{"compound": "La2Ag2Al3", "space_group": "C2/m", "system": "Zn substituting for Al (5-fold site), 1 in 12", "method": "HSE06", "substitution energy [eV]": 0.28}
{"compound": "dipalladium silicide", "space_group": "P31m, #157", "system": "point defect Mn_Pd (11-fold site), 1 in 18", "method": "PBEsol", "substitution energy [eV]": 1.18}
{"compound": "Na2TcI6", "space_group": "R-3", "system": "Te substituting for I, 1 in 24", "method": "LDA", "remark": "doubtful: it includes the strain energy of another functional's geometry", "substitution energy [eV]": 1.02}
{"compound": "strontium dialuminate", "space_group": "C2/c, #15", "system": "point defect Na_Al (site 1 of 2), 1 in 8", "method": "r2SCAN", "substitution energy [eV]": 8.47}
{"compound": "Cs2ThCl6 (cesium thorium chloride)", "space_group": "Fm-3m, #225", "system": "point defect Ba_Cs, 1 in 8", "method": "r²SCAN+D3(BJ)-ATM", "substitution energy [eV]": 1.15}
{"compound": "Ga3Al3P4As2", "space_group": "P-4m2, #115", "system": "point defect Hg_Ga (next to 4 As), 1 in 12", "method": "PET-OMat-S+D3(BJ) (machine-learned potential)", "substitution energy [eV]": 1.58}
{"compound": "Sc-Zr-Rh compound ScZrRh2", "space_group": "Fm-3m, #225", "system": "point defect Nb_Zr, 1 in 8", "method": "PET-OMAD-S (machine-learned potential)", "substitution energy [eV]": 1.28}
{"compound": "Ba3Cu4P4 (barium copper phosphide)", "space_group": "P-3m1, #164", "system": "point defect Sr_Ba (site 2 of 2), 1 in 9", "method": "PBEsol", "substitution energy [eV]": -0.13}
{"compound": "tantalum disilicide", "space_group": "P3112, #151", "system": "point defect Ti_Si, 1 in 18", "method": "r²SCAN+SOC", "substitution energy [eV]": 0.80}
{"compound": "Zr2NiGe2 (zirconium nickel germanide)", "space_group": "C2/m, #12", "system": "point defect Pd_Ni, 1 in 6", "method": "optPBE-vdW", "remark": "doubtful: it includes the strain energy of another functional's geometry", "substitution energy [eV]": 0.10}
{"compound": "La2STe2", "space_group": "Cmc21", "system": "Sb substituting for Te (10-fold site), 1 in 12", "method": "TM", "remark": "doubtful: it includes the strain energy of another functional's geometry", "substitution energy [eV]": 2.00}
{"compound": "GeSb3Se6", "space_group": "P1, #1", "system": "point defect Cl_Se (next to 1 Ge and 1 Sb), 1 in 18", "method": "rVV10", "remark": "doubtful: the cells may differ in a second way, such as a distortion that only some of them made, so their differences needn't come from the stated change", "substitution energy [eV]": -1.41}